titanium(IV) oxide (TiO2) (space group #141), cleavage along the (001) plane, anatase structure, cleaved between atomic planes 1.58 Å apart, O-terminated on both faces by PBEsol on rescaled r2SCAN geometries (remark: not checked against measurements) -> relaxed work of separation W_sep in the 1×1 surface cell (both surfaces combined) 2.18 J/m^2, rigid decohesion energy (sum over both surfaces, no relaxation) 2.49 J/m^2, peak cohesive stress in unrelaxed cleavage, approximated by the stress at r2SCAN's peak-stress opening 24.2 GPa
hydroxylated (001) surface of monoclinic HfO2 with 7.6 bridging OH groups per nm², surface Hf atom (bonded to 6 O, and to S of the adsorbate; 1.1 Å below the adsorbate-free surface's top heavy atom) beside intact adsorbed EtSH, at a coverage of 0.95/nm² by PBEsol ΔSCF on r2SCAN+rVV10 geometries (remark: its lab check passed, but had no case like this; less sure for a transition metal in a compound) -> ΔBE(Hf 4f7/2) vs. the substrate peak -0.05 eV
amorphous In-Ga-Zn oxide (In:Ga:Zn = 2:1:3), O atom (bonded to 1 In, 1 Ga and 2 Zn; 3.23 Å from the defect) at interstitial H (charge -1; as a hydroxyl; nearest metals Zn at 2.4 Å, Ga at 2.5 Å, Ga at 2.5 Å, Ga at 2.6 Å and Zn at 3.3 Å) by LAK on r2SCAN geometries (remark: such values missed their lab check; a learned potential made the glass; metals trap two of the electrons, and in HSE06 such forms are almost never as stable as charge +1; includes a lasting rearrangement of the glass) -> ¹⁷O quadrupolar coupling constant C_Q -3.56 MHz
molybdenum (Mo) (space group #229), nickel atoms randomly occupying molybdenum lattice sites, concentration of 3.0 per 100 host sites, no thermal vibrations, isotropic average by r2SCAN + Kubo-Greenwood on PBEsol geometries -> residual electrical resistivity 18.8 micro-ohm cm, specific residual resistivity of the defects ρ_0/c 6.3 μΩ cm per % of sites
low quartz (silicon(IV) oxide), nearest-neighbor Hf_Si–F_i pair, M_tot = 1 μ_B at q = 0, M_tot = 0 μ_B at q = -1, metastable state at q = -1 by HISS + one-dimensional multiphonon theory with HSE06 coupling (remark: from an extrapolated curve; other routes probably dominate; near or past the s-wave limit, so it only shows fast capture; such values missed their lab check badly, and real capture can be far faster) -> direct NMP hole capture cross section, 300 K, charge state -1 6.6e-14 cm²
aqueous [Co(C2H3N3)2(H2O)4]³⁺ ion, octahedral, singlet, ligand bound by 2 ring N, protonated at ring N ×2; ligand, in any protonation state: 1,2,4-triazole by ωB97M-V/SMD//B3LYP-D4 with no outer waters -> lowest Wiberg bond order from Co to the ligand's ring N 0.46, highest Wiberg bond order from Co to the ligand's ring N 0.47, smallest Co–O(water) Wiberg bond index (WBI) 0.30, largest Co–water Wiberg bond order 0.36
titanium (Ti) (space group #194), isolated 1.11 nm thick (10-11) slab, 10 atomic layers, Ti termination top and bottom, bulk-truncated d_12 = 0.37 Å by r2SCAN (remark: this method missed its lab check on elements' work functions; magnetic here, unlike the bulk, perhaps spuriously) -> work function Φ 4.03 eV
a-Si3N4 surface model with 4.3 NH2 sites and 4.3 NH sites per nm², etch step (*N)2SiF2 + HF(g) + NH3(g) → (*N)SiF3 + *NH + NH3(g) (HF breaking the Si-N back bond, with NH3 as the proton's relay; once the site has reacted with 1 HF), Si center, neighbors before reaction F (1.59 Å), F (1.60 Å), N (1.71 Å) and N (1.73 Å), scission of the 1.71 Å bond, 1.16 nm² cell by transition-state theory on rev-vdW-DF2//r2SCAN+rVV10 (remark: r2SCAN+rVV10 missed its lab check on barriers; a lower path may exist; its edge-sharing tetrahedra may be unusually reactive; one patch of a glass that a learned potential made; one site of one small amorphous model; the surface is metastable, as it has a lower form) -> decadic logarithm of the barrier-crossing rate constant in s⁻¹ from the adsorbed state at 25 °C -4.0, decadic logarithm of the barrier-crossing rate constant in s⁻¹ from the adsorbed state at 250 °C 3.1, decadic logarithm of the barrier-crossing rate constant in s⁻¹ from the adsorbed state at 600 °C 6.9
Ta4N5 (space group #87), one C atom captured by the Ta monovacancy, C with 1 N in its coordination shell, host N pushed out of the lattice sites by r2SCAN+rVV10 on rescaled r2SCAN geometries (remark: not checked against measurements; a site further from the vacancy may bind it more) -> binding energy E_b between the vacancy and the C interstitial (zero-point vibrations omitted, positive if binding is favourable) -0.03 eV, E_b(C–vacancy) for interstitial C (positive = bound, incl. r²SCAN ZPE) -0.04 eV
hydroxylated m-ZrO2(-111) surface at a bridging OH coverage of 4.5 nm⁻², band of the bend of OH bonded to Hf and Zr (mixed with the bend of OH bonded to Hf and two Zr; the highest in wavenumber of 3 such; one mode per cell) at the reacting site after the step O-HfCl3* + H2O → O-HfCl2(OH)* + HCl (earlier: HfCl4 binds at O-H and loses Cl as HCl), computational cell 1.3 nm² in area by r2SCAN+rVV10 (remark: not checked against measurements; the product may have lower forms) -> IR intensity per cell with the field normal to the surface 24 km/mol
amorphous 4:1:1 indium-gallium-zinc oxide, H atom (neighbours Zn at 1.68 Å (which has 3 O), In at 1.87 Å (4 O); nearest O at 2.56 and 2.61 Å) at an O vacancy holding one H (charge -1; as H on metal; the missing O was bonded to 2 In, 1 Ga and 1 Zn; nearest metals In at 1.7 Å, Ga at 1.8 Å, Zn at 2.3 Å, In at 2.5 Å and Zn at 3.8 Å) by HSE06 on r2SCAN geometries (remark: such values missed their lab check, which had only other elements; a learned potential made the glass; metals trap two of the electrons, and in HSE06 such forms are almost never as stable as charge +1) -> ²H quadrupole coupling C_Q (eQV_zz/h) 0.087 MHz, electric-field-gradient (EFG) asymmetry η 0.04
reaction Rh(CH2CHCHCH2)(Cp)* → Rh(CH2CHCCH2)(Cp)* + H* on Rh(211) precovered with 7.3 CO per nm², slab area 1.78 × 10⁻¹⁴ cm² per cell by optB88-vdW//rev-vdW-DF2 (remark: the same calculation in rev-vdW-DF2 missed its lab check on clean surfaces' barriers; it binds differently on the clean surface) -> transition-state destabilization relative to the clean surface, both energies referenced to the gas (positive = less stable) 0.38 eV
bimolecular oxidative-addition reaction between Ru(CO)3(g) and HBr(g) producing RuHBr(CO)3(g) by PBE0-D3(BJ)//ωB97X-D3(BJ) (remark: the same calculation in ωB97M-V missed its lab check on transition metals' reaction enthalpies) -> enthalpy change of the reaction at 298 K -222.0 kJ mol⁻¹
Si dangling bond (backed by two Si and one O) with added SH near the interface of SiO2 on Si0.75Ge0.25(001) strained to Si, in the Si0.75Ge0.25, 0.8 Å away from interface 2 by HISS (remark: one site in one model; the site was built around H, so may be tight; a lower structure may be missing; not checked against measurements) -> E_b (positive if bound) relative to an isolated SH radical at fixed charge 0 1.40 eV, binding energy (positive if bound) relative to a free SH radical, Fermi level at the VBM of Si0.75Ge0.25 0.98 eV, binding energy of SH relative to the free radical (positive = bound), Fermi energy at the Si0.75Ge0.25 gap centre 1.40 eV, SH binding energy (positive = bound), free-radical reference, Fermi level at the bottom of the Si0.75Ge0.25 conduction band 1.40 eV
wurtzite aluminium nitride, nearest-neighbor Be_Al–H_i pair, lowest-energy configuration for each charge state by r2SCAN (remark: the pair may not be bound; not checked against measurements) -> relaxation volume for q = -2, E_F at the VBM 0.6 Å3, defect relaxation volume in charge state -2 at E_F = E_CBM -12.9 Å3, sensitivity of the defect formation energy to biaxial tensile strain in the (001) plane, charge state -2, electron chemical potential at the VBM -169 meV/%, strain derivative of the defect formation energy for uniaxial stress along [100] (tensile strain positive), charge state -2, E_F at the VBM, minimum over defect orientations -63 meV/%, upper limit over orientations of the formation energy vs. tensile strain slope, uniaxial stress along [100], charge -2, Fermi energy at the valence band edge -59 meV/%
exit-channel complex of the protolysis Ta(CH3O)3(OH)2(g) + H2O(g) → Ta(CH3O)2(OH)3(g) + CH3OH(g), calculated as a singlet by ωB97X-D3(BJ) -> entropy with respect to the infinitely separated reactants (298 K, 1 bar) -154.1 J/(mol K), sum of Hirshfeld atomic charges Σq over the fragment from reactant 1 0.06 e
substitutional Mg on the Ni site at the Σ3 (111)[1-10] symmetric tilt grain boundary of CsCl-type NiAl, solute concentration at the boundary of 1 atom/0.57 nm² by RPBE (remark: not checked against measurements; the fracture surfaces are metastable) -> ΔW_sep per solute atom (Rice-Wang), solute at the most stable site of either fracture surface, negative for embrittlement -1.59 eV
vanadium disilicide (VSi2) (space group #180), atomic site-swapping disorder, Bragg–Williams order parameter 0.50, with 1 for perfect order and 0 for complete disorder, initialized ferromagnetically by PBEsol (remark: the lattice partly rebuilt itself on relaxing; a cell changed shape, which a film might not allow) -> mean absolute local magnetic moment 0.00 μB, largest local magnetic moment magnitude 0.21 μB
beta-gallia, Mn_Ga center, charge -1, spin 5/2, on the Ga site with 6 O at a mean 2.00 Å, about Cs symmetry, nucleus: Ga with 6 O at 1.89 to 2.10 Å, 3.05 Å from the atom with the most spin, mean of 2 alike by HSE06 -> ⁶⁹Ga quadrupolar coupling constant C_Q -7.24 MHz, EFG asymmetry (V_xx − V_yy)/V_zz 0.54, site spin magnetisation (Voronoi-cell integration) 0.002 electrons, net s-electron spin within the atom's projector augmented-wave sphere 0.002 electrons
ordered Hf0.5Zr0.5O2 (space group #7), Ag_Hf center, spin state with total moment 1 μB for defect charge -2 and 0 μB for defect charge -3 by HISS (remark: the host also self-traps holes; such barriers missed their lab check, and real ones can be far lower) -> activation barrier for capture of a hole at charge -3, Marcus model 0.94 eV
Zr-N cleavage by aqueous OH⁻ etchant on surface-oxidized Zr nitride (surface cluster model ZrF3-NHZr(OH)3), 3 additional explicit water molecules, 1 M etchant, hydrolysis by ωB97M-V/SMD//B3LYP-D4 (remark: this method missed its lab check; the metal has fewer neighbors than in many solids, so may react far more easily than its film; the metal may hold too few waters; ωB97M-V's barriers on metals are below measured ones; forms with a further bridge, which can be much lower, were left out) -> overall free-energy barrier ΔG‡ (25 °C, largest climb from the reactants or any earlier minimum) 81.9 kJ mol⁻¹, base-10 logarithm of the per-bond Eyring rate in s⁻¹ at 25 °C and an etchant concentration of 1 mol L⁻¹ -1.6
the reactant complex of the gas-phase oxidative addition NbHCp2 + N2H4 → NbH(NH2)2Cp2, triplet by PW6B95-D3(BJ)//ωB97X-D3(BJ) (remark: not checked against measurements) -> relative enthalpy at 298 K (vs. separated reactants) -20.3 kJ mol⁻¹
bulk InSb (F-43m) in which 6.25% of the indium sites are occupied by beryllium (impurity density 9.0×10²⁰ cm⁻³), neutral dopant repeated periodically, cell clamped at the dopant-free r2SCAN+rVV10 lattice, SO coupling ignored by HSE06 on r2SCAN geometries (remark: this method missed its lab check) -> calculated doped-minus-undoped band gap difference using the host-like band edges 0.026 eV
bare Pd(111), surface Pd atom (bonded to H and 9 Pd, and to Si of the adsorbate; 0.1 Å above the adsorbate-free surface's top heavy atom) beside reacted SiH2I2 (split into SiH (on Pd), H (on Pd) and 2 × I (on Pd)), coverage 0.95 per nm² by r2SCAN ΔSCF on r2SCAN+rVV10 geometries (remark: its lab check passed, but had no case like this; other products may be lower) -> Pd 3d5/2 binding energy (referenced to the Fermi level, calibrated to one measured line) 336.07 eV, ΔBE(Pd 3d5/2) vs. the substrate peak 0.99 eV, Pd 3d5/2 initial-state shift vs. the substrate line 0.41 eV, Pd 3d5/2 core-level shift from the substrate line (final-state part only) 0.58 eV